Calculated properties

[PBEsol, Reuss's bound at 300 K, on the crystal relaxed again in that] fcc Pt: K0 = 275 GPa [measured: bulk modulus = 276 GPa (fcc, 298 K, annealed)]
[r2SCAN, corrected for spin-orbit coupling] Ba4Ga4SnSe12 in P-42_1c: calculated minimum direct band gap = 1.79 eV [measured: band gap = 2.16 eV (tetragonal)]
[PET-OMat (a learned potential that was trained on PBE), at its own relaxed structure and not DFT's] LaRh in Cmcm: cell volume per atom = 24 A^3/atom
[optB88-vdW] wurtzite BeO in P63mc: unit cell dimension a = 2.706 angstrom, cell length c = 4.398 angstrom [measured: a = 2.7, c = 4.384 Å (hexagonal)]